First-principles data

[scalar-relativistic r²SCAN] isolated system of one neutral argon atom and one neutral technetium atom, lowest-energy state found, ratio of the interatomic potential to the unscreened nuclear repulsion (remark: not checked against measurements; r2SCAN's free Tc atom has a configuration that isn't the lowest in CCSD(T)): interatomic screening function at 1.5 Å separation = 0.00211, interatomic screening function at 1.6 Å separation = 0.00153, interatomic screening function at 1.8 Å separation = 0.000825, interatomic screening function at 2 Å separation = 0.000475, interatomic screening function at 2.2 Å separation = 0.000249, interatomic screening function at 2.4 Å separation = 0.000132
[HSE06] β-Ga2O3 (space group C2/m), Ti on Ga's site next to a vacancy of Ga, charge 0, spin 1, on the Ga site with 4 O at a mean 1.84 Å and the Ga site with 4 O at a mean 1.84 Å, about C2h symmetry, nucleus: O with 2 Ga at 1.98 Å, with the most spin, mean of 2 alike: principal component of A(¹⁷O) with the smallest absolute value = 44.2 MHz, intermediate-magnitude principal value of the ¹⁷O hyperfine tensor = 45.4 MHz, ¹⁷O principal hyperfine coupling constant (largest in magnitude) = -159 MHz, core-polarization contribution to the ¹⁷O isotropic hyperfine coupling constant = 58.2 MHz
[r²SCAN+rVV10] initially bare Si0.5Ge0.5(100), with buckled dimers (p(2×2)), after adsorbing 9.8 Br per nm², 1.23 nm² cell (remark: a rebuilt layer, which a real surface needn't reach; one random arrangement of the alloy; this method missed its lab check on level shifts): HOMO level of the slab's upper half relative to vacuum = -5.33 eV, lowest unoccupied eigenvalue of the upper half of the slab, aligned to the vacuum level = -4.25 eV
[r2SCAN] wurtzite BeO, Sb_Be, in the q = +1 charge state: off-center displacement of Sb = 0.03 Å
[r²SCAN+rVV10] bare W(110), reaction Hf(NMe2)4 → C8H23HfN4* + H* (by C-H scission; Hf(NMe2)4 = tetrakis(dimethylamido)hafnium) at a full inhibitor layer of chlorotrimethylsilane (bound by SiMe3Cl → SiC3H9* + Cl*; 2.0 per nm²), less one molecule per cell,, 1.48 nm² cell (remark: an unconfirmed saddle; the inhibitors move aside, over an unknown barrier): Bader charge on the reacting W atom in the transition state = 0.22 e, Bader charge on the reacting C atom in the transition state = 0.19 e, Bader charge on the reacting H atom in the transition state = -0.19 e
[optB88-vdW//rev-vdW-DF2] adsorbed SiF3I on Si-terminated CoSi2(111) (remark: the same calculation in rev-vdW-DF2 missed its lab check on binding energies): ΔG_ads (harmonic approximation, 200 °C, 10 Pa) = 0.80 eV, ΔG_ads (harmonic approximation, 300 °C, 10 Pa) = 1.04 eV, ΔG_ads (harmonic approximation, 400 °C, 10 Pa) = 1.28 eV
[r2SCAN] one additional H atom incorporated in an amorphous Pd78Cu6Si16 matrix, strongest binding site in one cell, Pd neighbor distances 1.80/1.84/1.92/1.99 Å (remark: a learned potential made the glass): net Bader charge of the hydrogen atom = -0.07 e, estimated hydrogen partial volume v_H = 2.6 Å^3, maximum atomic displacement in the host (occurring for Pd) = 0.05 Å
[rev-vdW-DF2] Sn atom adsorbed on the surface of a freestanding 1T-SnSe2 monolayer: thermodynamically stable charge state with the Fermi level at mid-gap = 1 e
[PBEsol] polar o-phase Hf0.5Zr0.5O2 (Pca2_1) doped with Y on 6.25% of cation sites, with 1.56% of the O sites vacant for charge compensation and a further 1.56% vacant uncompensated, stress-free boundary conditions, one quasirandom Hf15Zr15Y2O62 simulation cell, whole-cell polarization switching that swaps polar and spacer layers (remark: the same calculation in r2SCAN+rVV10 missed its lab check; an electronic state is unsure; real films switch at far lower fields): intrinsic switching field from the maximum slope of the energy path, forward = 9.9 MV/cm, intrinsic coercive field from the maximum slope of the switching path, backward = 12.3 MV/cm
[PBEsol] WC-type TaN, N-vacancy-assisted migration of N-site F, path: the lowest for long-range travel within one plane (remark: a rival form or path lies close; a doubtful electronic state; not checked against measurements): E_m(ΔV/V_0 = -1.5%, hydrostatic strain) = 3.294 eV, E_m(ΔV/V_0 = +1.5%, hydrostatic strain) = 3.133 eV, hopping barrier for (001) biaxial strain of -2% = 3.287 eV, hopping barrier for (001) biaxial strain of +2% = 3.159 eV, diffusion barrier for the most favourable orientation under uniaxial [100] loading, strain -1% = 3.202 eV, diffusion barrier for the most favourable orientation under uniaxial [100] loading, strain +1% = 3.207 eV
[ωB97M-V//PBE0-D3(BJ)] gas-phase reaction Pd(hfac)2 → Pd(hfac) + hfac, hfac: hexafluoroacetylacetonato (remark: not checked against measurements; the functionals disagree widely): bond dissociation energy at 298 K (as an enthalpy) = 324.1 kJ mol⁻¹, reaction free energy at 298 K and 1 bar = 249 kJ mol⁻¹, reaction free energy at 500 K and 1 bar = 196 kJ mol⁻¹, reaction free energy at 700 K and 1 bar = 144 kJ mol⁻¹
[transition-state theory on r²SCAN-D4//PBE0-D3(BJ)] gas-phase reaction Ti(OMe)3(OtBu) → Ti(OH)(OMe)3 + Me2C=CH2 (remark: not checked against measurements): log10 k∞ (s⁻¹) at 200 °C = -9.4, log10 k∞ (s⁻¹) at 300 °C = -5.4, log10 k∞ (s⁻¹) at 400 °C = -2.5
[harmonic transition-state theory on RPBE//rev-vdW-DF2] the reaction Ir(acac)(CO)2* → Ir(acac)(CO)* + CO* on Ir(211), acac: acetylacetonate: log10 of the forward rate coefficient in s⁻¹ at 200 °C = 12.9, log10 of the forward rate coefficient in s⁻¹ at 300 °C = 12.9, log10 of the forward rate coefficient in s⁻¹ at 400 °C = 12.9, 300 °C reverse rate constant per site at unit coverages, log10(k/s⁻¹) = 6.4, log₁₀ of the surface reaction probability per collision from the gas phase at 300 °C = 0.0
[CCSD(T)//ωB97X-D3(BJ)] gas-phase dissociation ZrMeF3 → ZrF3 + CH3 (remark: not checked against measurements): BDE at 0 K = 3.15 eV
[scalar-relativistic r²SCAN] an isolated pair of neutral C and Mo atoms, lowest electronic state found: energy of the highest occupied orbital at an internuclear distance of 0.9 Å = -3.16 eV, energy of the highest occupied orbital at an internuclear distance of 1 Å = -3.57 eV, energy of the highest occupied orbital at an internuclear distance of 1.1 Å = -3.43 eV, energy of the highest occupied orbital at an internuclear distance of 1.2 Å = -3.48 eV, energy of the highest occupied orbital at an internuclear distance of 1.3 Å = -3.64 eV, energy of the highest occupied orbital at an internuclear distance of 1.4 Å = -3.85 eV
[ωB97M(2) with measured sublimation enthalpies] reaction RuOF4(g) + 2 N2H4(g) → Ru(s) + NHNH(g) + N2(g) + H2O(g) + 4 HF(g) (remark: the same calculation in ωB97M-V missed its lab check): reaction enthalpy at 298 K = -5.49 eV
[PBEsol on HSE06 geometries] wurtzite GaN (space group P63mc), vacancy of Ga next to interstitial H, charge -1, spin 1/2, about C1 symmetry, nucleus: Ga with 4 N at 1.93 to 1.95 Å, 1.93 Å from the atom with the most spin (remark: the isotropic part lacks core polarization): ⁶⁹Ga isotropic hyperfine coupling = -77.9 MHz, ⁶⁹Ga anisotropic hyperfine parameter b (A∥ = a + 2b) = 0.69 MHz
[LAK on r²SCAN geometries] non-crystalline In-Zn oxide of metal composition In:Zn = 1:1, O atom (bonded to 3 In and 1 Zn; 2.56 Å from the defect) at an O vacancy (charge 0; the missing O was bonded to 4 In; nearest metals In at 1.7 Å, In at 2.2 Å, In at 2.3 Å, In at 2.6 Å and Zn at 3.1 Å) (remark: such values missed their lab check; a learned potential made the glass; includes a lasting rearrangement of the glass): ¹⁷O quadrupolar coupling constant C_Q = 2.64 MHz
[HSE06-D3(BJ)//r²SCAN+rVV10] Si(100)(2×1) with two Cl atoms per dimer (one on each Si), etch step (*Si)2(*SiCl)SiCl + H2O(g) → (*Si)2(*SiCl)Si(OH) + HCl(g) (H2O replacing Cl), 1.18 nm² surface cell (remark: r2SCAN+rVV10 missed its lab check on barriers): E(TS) − E(adsorbed reactants) = 0.84 eV, saddle-point energy relative to the separated-reactant asymptote = 0.53 eV, reverse barrier from the adsorbed products = 0.30 eV, overall E_a (max. rise from any state to a later one, incl. desorption) = 0.84 eV
[ωB97M-V/SMD//B3LYP-D4] the transition state in the aqueous oxidation of the Ge-H bond of Ge(GeH3)3-H (a cluster model of germanium) by HO2⁻, 3 further explicit waters, etchant at 1 mol/L, one-step oxidation; at this point: Ge-O forms, H-O forms, Ge-H breaks and O-O breaks (remark: probably too high, as this functional overestimates saddles with a long O-O bond): Wiberg bond index of the Ge–H bond to the leaving group = 0.63, intrinsic atomic orbital (IAO) charge on the Ge center = 0.04 e, IAO charge on the leaving H = 0.08 e, Wiberg bond index of the forming Ge–O bond = 0.16
[PBE0-D3(BJ)//ωB97X-D3(BJ)] electron-impact ion-pair formation from gas-phase Pt(CO)4 producing Pt(CO)3⁻ and CO⁺ (remark: not checked against measurements): thermodynamic threshold (T = 0 K) = 13.29 eV
[PBEsol on r²SCAN geometries] V2N (space group P-31m), Al_i (remark: not checked against measurements): E_sol(Al) vs. bulk Al = 5.38 eV
[r²SCAN+rVV10] wurtzite-structure Al0.67Sc0.33N with 16.7% of its cation sites occupied by Y, single-domain (0001) epitaxial film, +2% biaxial strain, alloy modeled by one Al24Sc16Y8N48 SQS: clamped-ion piezoelectric coefficient e33 = -0.30 C m⁻², piezoelectric tensor component e33, internal-displacement contribution = 3.85 C m⁻², clamped-ion elastic stiffness C33 = 314 GPa
[rev-vdW-DF2] Co(acac)3 adsorbed on Co/Si-terminated CoSi(100), acac: acetylacetonate (remark: this method missed its lab check on binding energies): ΔG_ads (harmonic approximation, 200 °C, 10 Pa) = -0.51 eV, ΔG_ads (harmonic approximation, 300 °C, 10 Pa) = -0.15 eV, ΔG_ads (harmonic approximation, 400 °C, 10 Pa) = 0.20 eV